First-principles data

Zr2Pd2LiAg (space group No. 38) | r²SCAN+SOC (remark: doubtful: it includes the strain energy of another functional's geometry) | formation energy referenced to the I4mm phases of ZrPdAg and ZrPdLi -18.80 meV/atom